Calculated properties

| Compound | Space group | Case | Functional | Remark | Result |
|---|---|---|---|---|---|
| CoSi2 | Fm-3m | randomly placed Al atoms on Si sites, 5.8 per 100 lattice sites, or 9% of the Si sites | LDA on PBEsol geometries | - | DOS at E$_F$ 0.40 states/(eV atom) |
| Al$_2$La | Fd$\bar{3}$m | randomly distributed La vacancies, c = 5.9/100 per lattice site, or 18% relative to La sites only | GGA-PBEsol | - | DOS at E$_F$ 0.53 states/(eV atom) |
| triniobium aluminide (Nb$_3$Al) | Pm$\bar{3}$n | suspended (110)-oriented film, 1.01 nm in thickness,, 11 atomic layers, Nb termination top and bottom, bulk-truncated d$_{12}$(Nb–Al) = 0.92 Å | r²SCAN | magnetic here, unlike the bulk, perhaps spuriously; functionals differ widely on its moments; another spin state competes | DOS at E$_F$ 1.13 states/(eV atom) |
| amorphous-phase Ta$_{54}$Ti$_{36}$N$_{10}$ | - | melt-and-quench method | GGA-PBEsol | a learned potential made the glass | DOS at E$_F$ 0.96 states/(eV atom) |
| hafnium(III) nitride (HfN) | Fm$\bar{3}$m | fluorine atoms randomly occupying nitrogen lattice sites, c = 12.0/100 per lattice site, or 24% relative to N sites only | r2SCAN on PBEsol geometries | the lattice partly rebuilt itself on relaxing; a cell changed shape, which a film might not allow | DOS at E$_F$ 0.29 states/(eV atom) |
| Mo2N | I41/amd | free-standing 1.19 nm thick (001) film, 18 atomic layers | RPBE on rescaled r2SCAN geometries | - | DOS at E$_F$ 0.632 states/(eV atom) |
| Ir | Fm-3m | free-standing 3.95 nm thick (110) film, 29 atomic layers | PBEsol on rescaled r2SCAN geometries | a lower magnetic state may have been missed | DOS at E$_F$ 0.978 states/(eV atom) |
| ditantalum silicide (Ta$_2$Si) | I4/mcm | freestanding 0.65-nm-diameter nanowire oriented along the [110] direction, modeled as a periodic Ta$_{12}$Si$_6$ cell of 18 atoms | RPBE on rescaled r2SCAN geometries | - | electronic DOS per atom at the Fermi energy (smearing applied, Fermi energy in the bandgap) 0.327 states/(eV atom) |
| titanium disilicide (TiSi$_2$) | Fddd | freestanding 1.57-nm-diameter nanowire oriented along the [100] direction, crystal axes a, b, c in increasing length, each repeating unit containing 66 atoms as Ti$_{22}$Si$_{44}$ | RPBE on rescaled r2SCAN geometries | partly reconstructed from the ideal cut | DOS at E$_F$ 0.484 states/(eV atom) |
| wolfram (W) | Im$\bar{3}$m | platinum atoms randomly occupying tungsten lattice sites, c = 3.0/100 per lattice site | GGA-PBEsol | - | DOS at E$_F$ 0.53 states/(eV atom) |
| Mo$_3$Al | Pm$\bar{3}$n | freestanding 0.56-nm-diameter nanowire oriented along the [100] direction, modeled as a periodic Al$_2$Mo$_6$ cell of 8 atoms | r²SCAN | another spin state competes | DOS at E$_F$ 0.665 states/(eV atom) |
| molybdenum (Mo) | Im$\bar{3}$m | fluorine atoms randomly occupying molybdenum lattice sites, c = 6.0/100 per lattice site | r2SCAN on PBEsol geometries | many defects may have changed form on relaxing | DOS at E$_F$ 0.58 states/(eV atom) |